First-principles data

[LAK on r²SCAN geometries] amorphous 1:3:2 indium-gallium-zinc oxide, O atom (bonded to 1 In and 2 Ga; 3.65 Å from the defect) at interstitial H (charge +1; as a hydroxyl; nearest metals Ga at 2.5 Å, In at 2.6 Å, Zn at 2.7 Å, Ga at 2.9 Å and Ga at 3.3 Å) (remark: such values missed their lab check; a learned potential made the glass): oxygen-17 quadrupolar coupling C_Q = 4.24 MHz
[r²SCAN + transition-state theory] V_O in a-In-Ga-Zn-O (In:Ga:Zn = 2:1:3), model 7 (162 atoms/cell) (remark: a learned potential made the glass; not checked against measurements): log₁₀ Dq (cm² s⁻¹), q = +2, at 100 °C = -20.4, log₁₀ Dq (cm² s⁻¹), q = +2, at 200 °C = -16.2, log₁₀ Dq (cm² s⁻¹), q = +2, at 300 °C = -13.4, log₁₀ Dq (cm² s⁻¹), q = +2, at 400 °C = -11.4
[HSE06 hybrid DFT] Cr on S's site in free-standing monolayer 2H-WS2 (remark: a hybrid suits the metal reservoir poorly; a lower bound, as the guest's own compounds aren't counted; not checked against measurements): energy of formation when neutral, tungsten-rich, taking chromium from its bcc crystal = 2.29 eV, energy of formation when neutral, sulfur-rich, taking chromium from its bcc crystal = 3.67 eV
[r²SCAN+rVV10] non-crystalline MgSiO3, reaction Mg-O + HF → Mg-F + H-O of one molecule with one Mg-O bond, at one 2.02 Å bond picked for a low product, with the attacked Mg bonded to 5 O, and the leaving O to 1 Si and 2 Mg at angles of 91° and 137° to the bond (remark: not checked against measurements; a learned potential made the glass; other bonds change too; the search is unsure in glasses with a metal; counted from a lower form of the glass): reactant complex energy with respect to the isolated molecule and the empty glass = -1.17 eV
[r2SCAN meta-GGA] a-InGaO (In:Ga = 1:2), 48 Ga atoms, pristine, quenched model 2 (remark: not checked against measurements; a learned potential made the glass): rms deviation of per-atom initial-state Ga 1s shifts from their mean = 0.22 eV, minimum initial-state ΔBE(Ga 1s) referenced to the average BE = -0.43 eV, largest upward shift of the Ga 1s core-level binding energy from its site-averaged value (initial-state model) = 0.55 eV
[optB88-vdW//r²SCAN+rVV10] hydroxylated m-ZrO2(-111) with 4.5 × 10¹⁴ bridging OH/cm², reaction O-H* + HfCl4 → O-HfCl3* + HCl at a full inhibitor layer of bis(dimethylamino)dimethylsilane (bound by SiMe2(NMe2)2 + H* → SiC4H12N* + C2H7N; 2.3 per nm²), less one molecule per cell,, A = 1.33 nm² per cell (remark: not checked against measurements): transition-state energy relative to the separated reactants = -1.99 eV, surface reaction barrier starting from the adsorbed state = 1.04 eV, ΔETS, inhibited minus uninhibited surface, each at its best site = 0.11 eV, reaction energy to the adsorbed products, relative to the separated reactants = -2.41 eV, net reaction energy with reactants and products at infinite separation = -2.03 eV
[r2SCAN meta-GGA] hexagonal rhenium (#194), (0001) I2 intrinsic stacking fault (remark: rough): excess volume per unit fault area, ΔV/A = 0.01 Å
[rev-vdW-DF2] dissociation step *CCHCHCO → *CHCHC + *CO on the (0001) facet of Ru (remark: not checked against measurements): energy of reaction with all species adsorbed separately = -0.30 eV
[scalar-relativistic r²SCAN] an isolated pair of neutral Ne and Co atoms, lowest electronic state found, head-on collision, by centre-of-mass energy (remark: not checked against measurements): distance of closest approach at 300 eV = 0.594 Å, distance of closest approach at 1000 eV = 0.4059 Å, distance of closest approach at 3000 eV = 0.2613 Å
[ωB97M-V//ωB97X-D3(BJ)] gaseous WH2F3, name: trifluorodihydridotungsten (remark: a ground state's spin is unsure; spin-contaminated): W-centred 5d character of the orbital holding the additional electron in the structurally relaxed anion = 80 %, W-centred 6s character of the orbital holding the additional electron in the structurally relaxed anion = 12 %, F-centred 2p character of the orbital holding the additional electron in the structurally relaxed anion = 4 %, √⟨r²⟩ of the excess-electron orbital at the anion's equilibrium structure = 1.4 Å
[DD-r²SCAN] InGaZnO4 (P2/m), Al on Ga's site next to interstitial F, with its cations ordered, in its lowest form at each charge (remark: not checked against measurements): (0/1-) level relative to the valence band maximum = 1.56 eV, pressure coefficient of the energy separation from the VBM up to the (0/-1) level = -22 meV/GPa, shift per unit pressure of the (0/-1) trap depth measured from the conduction band edge, EC − ET = 45 meV/GPa
[scalar-relativistic CCSD(T)] free pair of neutral potassium and iridium atoms, lowest-energy state found, zero impact parameter, as a function of c.m. collision energy (remark: not checked against measurements): distance of closest approach at 300 eV = 0.846 Å, distance of closest approach at 1000 eV = 0.617 Å, distance of closest approach at 3000 eV = 0.4363 Å
[r2SCAN meta-GGA] amorphous 3:1:1 indium-gallium-zinc oxide, Ga atom (bonded to 4 O; to 5 O without the defect; 2.51 Å from the defect) at an O vacancy (charge +2; the missing O was bonded to 2 In, 1 Ga and 1 Zn; nearest metals Zn at 2.1 Å, In at 2.4 Å, Ga at 2.5 Å, In at 2.7 Å and Zn at 3.3 Å) (remark: not checked against measurements; a learned potential made the glass; includes a lasting rearrangement of the glass; without the cell's charged background, about 0.2 eV higher per unit of positive charge; with the core hole its sign may differ): initial-state Ga 1s core-level shift (CLS) from the mean Ga binding energy in the defect-free film = 0.33 eV, ΔEB(Ga 1s, initial state) with respect to the same site in the defect-free cell = 0.31 eV
[PBEsol on r²SCAN+rVV10 geometries] (001) rs-SrO/rs-BaO SL, 2/1 periodicity in cation planes, stress-free I4/mmm structure, pseudocubic frame with a ≤ b (remark: not checked against measurements): average BEC of O along a = -2.56 e, bb component of the Born effective charge tensor averaged over O sites = -2.56 e, mean oxygen Born dynamical charge along c = -2.54 e
[r²SCAN ΔSCF] amorphous In-Ga-Zn oxide (In:Ga:Zn = 1:3:6), O atom (of a hydroxyl; neighbours Ga at 1.89 Å (which has 4 O), Zn at 2.06 Å (4 O); H at 0.965 Å; 0.97 Å from the defect) at interstitial H (charge +1; as a hydroxyl; nearest metals Ga at 2.4 Å, Zn at 2.6 Å, Zn at 2.7 Å, Zn at 2.8 Å and Ga at 3.2 Å) (remark: a learned potential made the glass; without the cell's charged background, about 0.2 eV higher per unit of positive charge): EB(O 1s) − ⟨EB(O 1s, defect-free film)⟩ = 1.80 eV
[r²SCAN+rVV10//rev-vdW-DF2] Al(dmap)(CH3) adsorbed on Al-terminated θ-CuAl2(001) precovered with 10.9 O per nm², 1.83 nm² cell, dmap: 1-dimethylamino-2-propoxide (remark: the same calculation in rev-vdW-DF2 missed its lab check on clean surfaces; the surface itself rearranges; the layer rearranges into a lower form than its reference; the clean surface's cell may differ in width): adsorption energy relative to that on the clean surface (positive = destabilized) = -1.39 eV
[CCSD(T)//ωB97X-D3(BJ)] the gas-phase dissociative ionization e⁻ + ZrCl2(OMe) → ZrCl2⁺ + OCH3 + 2 e⁻ (remark: not checked against measurements): thermochemical reaction threshold ΔE(0 K) = 12.67 eV
[r²SCAN+rVV10] rock salt Ga0.75Sc0.25N with compensating vacancies on 4.17% of the cation sites and compensating vacancies on 4.17% of the N sites, stress-free, Ga34Sc12N46 SQS supercell, one configuration: effective coordination number around Ga = 5.1, mean bond length of gallium atoms = 2.072 Å, effective coordination number around Sc = 5.8, mean bond length of scandium atoms = 2.199 Å, effective coordination number around N = 5.2, mean bond length of nitrogen atoms = 2.102 Å
[TASK on r²SCAN geometries] As-doped 3C-SiC (F-43m, 7.6×10²⁰ cm⁻³, 1.56% of Si sites substituted), periodic dopants in the neutral charge state, lattice vectors of the r2SCAN-relaxed undoped host, spin-orbit effects omitted (remark: not checked against measurements): calculated energy gap of the pure host crystal = 1.990 eV
[r²SCAN+rVV10] wurtzite AlN with Sc on 50% of the cation sites, stress-free, one quasi-random Al24Sc24N48 cell, single domain: piezoelectric tensor component d33 = 125.4 pm/V, piezoelectric tensor component d31 = -41.0 pm/V, piezoelectric tensor component d15 = -1.0 pm/V, effective d33,f of a film clamped by its substrate, along c = 31.93 pm/V
[HSE06 hybrid DFT] zinc-blende aluminum phosphide (#216), cobalt substituting for aluminum (remark: this method missed its lab check): lower limit of the stable charge states = -1 e
[a collision-limit estimate on ωB97M-V//PBE0-D3(BJ) with Lindemann falloff] gas-phase reaction MoOBr4 → MoBr4 + O (remark: not checked against measurements; unsure, as CCSD(T) disagrees): log10 of the upper-bound first-order rate constant (s⁻¹) at 300 °C under 100 Pa of N2 = -20.5
[r²SCAN+rVV10] amorphous SiO2 with 4.1 OH/nm², bis(diethylamino)silane adsorbed, A = 1.45 nm² per cell (remark: one patch of a glass that a learned potential made; the reference surface relaxed to a lower form; the slab has a lower form): shortest adsorbate–surface N–H distance (N of the adsorbate, H of the surface) = 1.64 Å, maximum fractional increase in the molecule's Si-N bond length upon adsorption = 3 %, Bader net charge of the adsorbate = 0.12 e
[RPBE on r²SCAN geometries] cubic copper (#225), Ga_Cu at the ESF on the (111) plane (remark: not checked against measurements): ΔE_seg (site adjacent to the fault plane, nearest position, negative = segregation favored) = -0.034 eV, minimum segregation energy among sites near the fault, negative if attractive = -0.040 eV
[r²SCAN+rVV10] SrTiO3 (perovskite, 8 f.u. cell, 4 Ca in place of Sr), one quasi-random cell, (001) film at -2% biaxial strain, space group P42mc (remark: not checked against measurements; for one orientation of the dopants): effective number of nearest neighbors around Ca = 8.6, maximum displacement d_max of Ca from its ideal site = 0.58 Å, avg. bond distance for Ti = 1.912 Å, minimum Ti bond distance d_min = 1.815 Å, effective number of nearest neighbors around Ti = 5.3, maximum displacement d_max of Ti from its ideal site = 0.23 Å
[HSE06 on r²SCAN geometries (VASP)] cubic indium phosphide (#216), substitutional S solute on the P site at a coherent (111) twin boundary, rotational twin, q = +1, referenced to the corresponding bulk site on the polar fault's low-energy side (remark: not checked against measurements; uncertain by about 0.005 eV from the potential step across the fault): site energy at 1.3 Å from the fault center toward the cation face (hexagonal stacking) = -0.009 eV, segregation energy E_seg (negative if favorable) in locally cubic stacking, 2.1 Å from the fault center on the anion-face side = 0.015 eV
[LAK on r²SCAN geometries] amorphous 5:1:3 indium-gallium-zinc oxide, O atom (bonded to 1 In, 1 Ga and 2 Zn; 2.78 Å from the defect) at an O vacancy (charge 0; the missing O was bonded to 2 In, 1 Ga and 1 Zn; nearest metals Ga at 1.7 Å, Zn at 1.7 Å, In at 2.5 Å, In at 3.0 Å and Ga at 3.5 Å) (remark: such values missed their lab check; a learned potential made the glass): oxygen-17 quadrupolar coupling C_Q = -2.69 MHz
[rev-vdW-DF2] dissociation of adsorbed C2H2 into 2 adsorbed CH on W(110) (remark: not checked against measurements): energy of reaction with all species adsorbed separately = -0.20 eV
[HSE06 on r²SCAN+rVV10 geometries] free-standing (11-20) film of 8 cation layers cut from hexagonal (P-3m1) La2O3, indices in the a, b, c = 3.9, 3.9, 6.1 Å setting, adsorbate-free (remark: not checked against measurements; the k-mesh can miss a band edge): electron affinity from the bulk CBM, averaged over both surfaces = -0.41 eV
[r²SCAN+rVV10] amorphous HfO2 bearing 6.7 OH per nm², with adsorbed HfBr4, molecular adsorbate, areal density 0.84 nm⁻² (remark: one small patch, and a learned potential made the glass): deformation energy of the surface = 1.54 eV, adsorbate strain energy (distortion/interaction analysis) = 1.54 eV, interaction energy of the deformed adsorbate and surface = -5.95 eV, nonlocal vdW term of the adsorption energy = -0.59 eV, ΔZPVE upon adsorption = 0.02 eV, top harmonic vibrational wavenumber of the adsorbate = 236 1/cm
[r²SCAN ΔSCF on r²SCAN+rVV10 geometries] hydroxylated wurtzite ZnO(0001) (5.6 bridging OH/nm²), C atom (in C2H6GaO; bonded to 2 H, C and Ga) of the adsorbed product of the step O-GaEt2* + H2O → O-GaEt(OH)* + C2H6 (earlier: GaEt3 binds at O-H and loses Et as C2H6), 0.92 nm⁻² coverage (remark: its lab check passed, but had no case like this; the slab has an unscreened polarization field; the slab's own field lowers the top's lines by roughly 0.2 eV against the substrate's; the product may have lower forms): binding energy Eb of the carbon 1s level with respect to the vacuum level of the surface without adsorbates (calibrated to one measured line) = 287.56 eV
[r²SCAN-D4/SMD//B3LYP-D4 with no outer waters] aqueous conversion of [MoO2(C2H2O3)(OH)(H2O)]⁻ (distorted octahedral, singlet, ligand bound by 1 alcohol O and 1 carboxyl O) to [MoO2(C2H2O3)(OH)]⁻ (square pyramidal, singlet, ligand bound by 1 alcohol O and 1 carboxyl O), balanced by liquid water; ligand, in any protonation state: glycolate (remark: not checked against measurements): standard-state Gibbs free energy change (25 °C) = -5.9 kJ mol⁻¹